Calculated properties

r2SCAN+U gives orthorhombic Mn2Fe5Si8O24 in Pnnm, no. 58 a nearest-neighbour Si–O distance of 1.61 Å, a nearest-neighbour Fe–O distance of 1.94 Å and a nearest-neighbour Mn–O distance of 2.07 Å.
r2SCAN+rVV10 gives Li2PbRuCl8 in P-1 a spacing between the uppermost valence band and the next one of like spin of 0.30 eV.
r2SCAN gives hexagonal Zr4AuC2Bi in P-6m2, no. 187 a density of states at the Fermi level of 0.63 per eV per atom.
r2SCAN gives tetragonal HfMoN in P4/nmm, no. 129 an interband ε2 at 3 eV of 17 and an interband ε2 at 5 eV of 12.
r2SCAN gives BaCa8 in I4/mmm a stiffness coefficient c11 of 31.5 GPa, a stiffness coefficient c12 of 2.6 GPa, a stiffness coefficient c13 of 13.5 GPa, a stiffness coefficient c33 of 21.2 GPa, a stiffness coefficient c44 of 14.2 GPa and a stiffness coefficient c66 of 3.7 GPa.
r2SCAN gives cubic TaCoNiGa in F-43m, no. 216 an average Bader volume of Ta of 13.6 Å3, an average Bader volume of Co of 12.9 Å3, an average Bader volume of Ni of 12.8 Å3 and an average Bader volume of Ga of 12.9 Å3.
r2SCAN shifted to the HSE06 gap predicts that orthorhombic EuReH9 in Cmcm, no. 63 has a real part of the refractive index for E ∥ a at 589 nm of 2.13, a refractive index along the b axis at 589 nm of 2.12 and a refractive index n in the crystallographic c direction at λ = 589 nm of 2.25.
r2SCAN gives tetragonal BiZrSi2O8 in I-4m2, no. 119 a reflectivity for light of wavelength 450 nm of 9 %, a reflectivity for light of wavelength 550 nm of 14 %, a reflectivity for light of wavelength 633 nm of 11 % and a reflectivity for light of wavelength 650 nm of 12 %.
r2SCAN predicts that rhombohedral BaRh12B6 in R-3m, no. 166 has an average Bader volume of Ba of 22.6 Å3, an average Bader volume of Rh of 14.7 Å3 and an average Bader volume of B of 7.5 Å3.
r2SCAN+rVV10 predicts that triclinic C14H14N2O4Zn in P-1, no. 2 has an energy above the convex hull of 161 meV per atom, an energy of cohesion of 4.98 eV atom⁻¹ and a ρ_calc of 1.72 g/cm³.
r2SCAN+rVV10 predicts that cubic Fr2YAgCl6 in Fm-3m, no. 225 has a mean atoms-in-molecules (AIM) charge on Fr of 0.89 e, a mean atoms-in-molecules (AIM) charge on Ag of 0.65 e, a mean atoms-in-molecules (AIM) charge on Y of 2.16 e and a mean atoms-in-molecules (AIM) charge on Cl of -0.77 e.
r2SCAN+rVV10 predicts that monoclinic Ba6IrP2I3 in C2/m, no. 12 has a nearest-neighbour Ba–Ir distance of 3.07 Å, a nearest-neighbour Ba–P distance of 3.17 Å and a nearest-neighbour Ba–I distance of 3.64 Å.